crystal; space group; system; method; remark; result
B4 zinc oxide; -; phosphorus at the zinc position (PZn), defects of charge +3 at 1×10²⁰ cm⁻³, no scattering by free electrons or holes, mean over crystal directions; HSE06 (partly with r2SCAN force constants) + T-matrix and Boltzmann transport; "the same calculation in r2SCAN missed its lab check on dopants that give free carriers; the defect's scattering is probably a little low"; "lattice thermal conductivity at 300 K (free paths limited by boundaries to 20 nm) 6.90 W/(m K); lattice thermal conductivity at 300 K (free paths limited by boundaries to 100 nm) 10.5 W/(m K); lattice thermal conductivity at 300 K (free paths limited by boundaries to 1000 nm) 15.9 W/(m K)"
ZB indium phosphide; -; chlorine at the phosphorus position (ClP), 1E20 defects/cc, defect charge +2, free-carrier scattering off; PBEsol (partly with r2SCAN force constants) + T-matrix and Boltzmann transport; the same calculation in r2SCAN missed its lab check on dopants that give free carriers; lattice thermal conductivity at 300 K (with only the defect's mass change) 50.9 W/(m K)
wurtzite gallium nitride; -; hydrogen at an interstitial site (H_{i}), q = -1, w/o free-carrier scattering, directional avg.; PBEsol (partly with r2SCAN force constants) + T-matrix and Boltzmann transport; "the same calculation in r2SCAN missed its lab check on dopants that give free carriers; the defect's scattering is probably a little low"; "lattice thermal conductivity at 300 K (1e17 defects/cm³) 224 W/(m K); lattice thermal conductivity at 300 K (1e18 defects/cm³) 223 W/(m K); lattice thermal conductivity at 300 K (1e19 defects/cm³) 211 W/(m K); lattice thermal conductivity at 300 K (1e20 defects/cm³) 150 W/(m K); lattice thermal conductivity at 300 K (1e21 defects/cm³) 62.8 W/(m K)"
3C-silicon carbide; F-43m, no. 216; chromium at the silicon position (CrSi), 1E20 defects/cc, defect charge +2, free-carrier scattering off; r2SCAN + T-matrix and Boltzmann transport; "this method missed its lab check on dopants that give free carriers; may not be converged in the phonon mesh"; lattice thermal conductivity at 300 K (with only the defect's mass change) 341 W/(m K)